First-principles data

When a surface O atom (bonded to 3 In, and to Hf of the adsorbate; 0.2 Å below the adsorbate-free surface's top heavy atom) beside intact adsorbed HfCp(NMe2)3 on C-type (bixbyite) In₂O₃(111) without adsorbates (coverage 0.56 × 10¹⁴ cm⁻²) is calculated with r2SCAN ΔSCF on r2SCAN+rVV10 geometries (remark: its lab check passed, but had no case like this; at best metastable, as a reacted form is lower), the core-level O 1s binding energy (from the vacuum level of the adsorbate-free surface, calibrated to one measured line) is 535.12 eV, the core-level O 1s binding-energy shift (relative to the substrate's own line) is 0.18 eV, the initial-state part of the O 1s shift (relative to the substrate's own line) is 0.11 eV and the final-state (screening) part of the O 1s shift (relative to the substrate's own line) is 0.07 eV.
When a surface O atom (bonded to 3 Al; 2.4 Å below the adsorbate-free surface's top heavy atom) beside intact adsorbed MgCp2 on amorphous Al2O3 with 7.2 F per nm² (coverage 0.90 per nm²) is calculated with HSE06 ΔSCF on r2SCAN+rVV10 geometries (remark: its lab check passed, but had no case like this; one small patch, and a learned potential made the glass; the surface is metastable, as it has a lower form; partly dissociated, with a bond stretched by over 18%; a bond of the surface opens), the core-level O 1s binding energy (from the vacuum level of the adsorbate-free surface, calibrated to one measured line) is 537.71 eV and the core-level O 1s binding-energy shift (relative to the substrate's own line) is 0.00 eV.
When an O atom (bonded to C) of intact adsorbed CoCp(CO)2 on bare anatase TiO2(101) (coverage 0.86 per nm²) is calculated with r2SCAN ΔSCF on r2SCAN+rVV10 geometries (remark: its lab check passed, but had no case like this), the core-level O 1s binding energy (from the vacuum level of the adsorbate-free surface, calibrated to one measured line) is 538.88 eV, the core-level O 1s binding-energy shift (relative to the substrate's own line) is 3.30 eV, the initial-state part of the O 1s shift (relative to the substrate's own line) is 1.79 eV and the final-state (screening) part of the O 1s shift (relative to the substrate's own line) is 1.51 eV.
When an O atom (in C5H15N2O3Sn; bonded to C and O) of the adsorbed product of the step O-SnMe(NMe2)2* + O3 → O-Sn(NMe2)2(OOOMe)* (earlier: SnMe(NMe2)3 binds at O-H and loses NMe2 as HNMe2) on (101) face of alpha-cristobalite SiO₂ carrying 4.9 hydroxyls per square nanometre as single silanols (coverage 0.61 × 10¹⁴ cm⁻²) is calculated with r2SCAN ΔSCF on r2SCAN+rVV10 geometries (remark: its lab check passed, but had no case like this; the product may have lower forms), the core-level O 1s binding energy (from the vacuum level of the adsorbate-free surface, calibrated to one measured line) is 539.68 eV, the core-level O 1s binding-energy shift (relative to the substrate's own line) is 1.71 eV, the initial-state part of the O 1s shift (relative to the substrate's own line) is 2.25 eV and the final-state (screening) part of the O 1s shift (relative to the substrate's own line) is -0.54 eV.
When a surface O atom (bonded to Hf, and to Hf of the adsorbate; level with the adsorbate-free surface's top heavy atom) beside the adsorbed product of the step O-Hf(NMe2)3* + H2O → O-Hf(NMe2)2(OH)* + HNMe2 (earlier: Hf(NMe2)4 binds at O-H and loses NMe2 as HNMe2) on a-HfO₂ (6.7 OH/nm²) (coverage 0.84 × 10¹⁴ cm⁻²) is calculated with r2SCAN ΔSCF on r2SCAN+rVV10 geometries (remark: its lab check passed, but had no case like this; one small patch, and a learned potential made the glass; the product may have lower forms), the core-level O 1s binding energy (from the vacuum level of the adsorbate-free surface, calibrated to one measured line) is 534.45 eV, the core-level O 1s binding-energy shift (relative to the substrate's own line) is 0.10 eV, the initial-state part of the O 1s shift (relative to the substrate's own line) is -0.11 eV and the final-state (screening) part of the O 1s shift (relative to the substrate's own line) is 0.21 eV.
We ran LAK ΔSCF on r2SCAN geometries on an O atom (bonded to 1 B at 1.35 Å, 1 Zr at 1.97 Å and 1 Ti at 2.13 Å; bonded to the added B; 1.7 Å into the monoclinic ZrO2(010) from the electrode's outer plane) at interstitial B (1.2 Å outside the electrode's outer plane) in a stack of monoclinic ZrO₂(010) sandwiched between TiN(001) electrodes with an excess of 5.5 O atoms/nm² (remark: atoms' shifts narrowly missed their lab check; one small model of the interface; includes a wider rearrangement of the stack; the oxide's binding energies are probably too high) and found that its core-level O 1s binding energy (from the Fermi level, calibrated to one measured line) is 531.74 eV.
When a surface O atom (bonded to H and Zn; accepting 2 H bonds from O; 0.6 Å above the adsorbate-free surface's top heavy atom) beside intact adsorbed HCOOH on hydroxylated wurtzite ZnO(0001), with 5.6 bridging OH per nm² (coverage 0.92 per nm²) is calculated with HSE06 ΔSCF on r2SCAN+rVV10 geometries (remark: the slab has an unscreened polarization field; the slab's own field lowers the top's lines by roughly 0.2 eV against the substrate's; at best metastable, as a reacted form is lower; a bond of the surface opens), the core-level O 1s binding energy (from the vacuum level of the adsorbate-free surface, calibrated to one measured line) is 534.60 eV and the core-level O 1s binding-energy shift (relative to the substrate's own line) is 1.49 eV.
We ran PBEsol ΔSCF on r2SCAN+rVV10 geometries on a surface O atom (bonded to 3 Zr, and to Si of the adsorbate; 1.0 Å below the adsorbate-free surface's top heavy atom) beside intact adsorbed trisilylamine on monoclinic ZrO₂(-111) hydroxylated to 4.5 bridged OH groups/nm² (coverage 0.75 × 10¹⁴ cm⁻²) (remark: its lab check passed, but had no case like this) and found that its core-level O 1s binding energy (from the vacuum level of the adsorbate-free surface, calibrated to one measured line) is 535.11 eV and its core-level O 1s binding-energy shift (relative to the substrate's own line) is 0.29 eV.
We ran r2SCAN ΔSCF on r2SCAN+rVV10 geometries on an O atom (in HOZn; bonded to H and Zn, and to Ga of the surface; accepting an H bond from O) of the adsorbed product of the step O-ZnEt* + H2O → O-Zn(OH)* + C2H6 (earlier: ZnEt2 binds at O-H and loses Et as C2H6) on hydroxylated β-Ga₂O₃(010) (5.8 terminal OH/nm², 5.8 bridging OH/nm²) (coverage 0.73 × 10¹⁴ cm⁻²) (remark: its lab check passed, but had no case like this; the product may have lower forms) and found that its core-level O 1s binding energy (from the vacuum level of the adsorbate-free surface, calibrated to one measured line) is 537.35 eV, its core-level O 1s binding-energy shift (relative to the substrate's own line) is 1.61 eV, its initial-state part of the O 1s shift (relative to the substrate's own line) is 0.67 eV and its final-state (screening) part of the O 1s shift (relative to the substrate's own line) is 0.94 eV.
When an O atom (in C4H9O; bonded to C, and to Si of the surface) of reacted tBuOH (split into C4H9O (on Si) and H (on Ge)) on hydrogen-passivated Si₀.₅Ge₀.₅(100)-2×1 surface (one H on each dimer atom) (coverage 0.82 × 10¹⁴ cm⁻²) is calculated with PBEsol ΔSCF on r2SCAN+rVV10 geometries (remark: one random arrangement of the alloy; other products may be lower), the core-level O 1s binding energy (from the vacuum level of the adsorbate-free surface, calibrated to one measured line) is 536.20 eV.
When a surface O atom (bonded to 2 H and Ta; donating an H bond to Br; 2.0 Å below the adsorbate-free surface's top heavy atom) beside reacted HBr (split into Br (on Ta) and H (on O)) on a-Ta₂O₅ (4.7 OH/nm²) (coverage 0.79 × 10¹⁴ cm⁻²) is calculated with r2SCAN ΔSCF on r2SCAN+rVV10 geometries (remark: its lab check passed, but had no case like this; one small patch, and a learned potential made the glass; the surface is metastable, as it has a lower form; other products may be lower), the core-level O 1s binding energy (from the vacuum level of the adsorbate-free surface, calibrated to one measured line) is 538.63 eV, the core-level O 1s binding-energy shift (relative to the substrate's own line) is 3.40 eV, the initial-state part of the O 1s shift (relative to the substrate's own line) is 1.47 eV and the final-state (screening) part of the O 1s shift (relative to the substrate's own line) is 1.93 eV.
When an O atom (in C8H21HfO4; bonded to C and Hf; O-C 1.40 Å, O-Hf 1.91 Å) of reacted Hf(OEt)4 (turned into C8H21HfO4 (with H from the slab, on Ru)) on Ru(0001), with a full layer of H in fcc hollows (coverage 0.63 per nm²) is calculated with r2SCAN ΔSCF on r2SCAN+rVV10 geometries (remark: its lab check passed, but had no case like this; other products may be lower), the core-level O 1s binding energy (from the Fermi level, calibrated to one measured line) is 530.79 eV.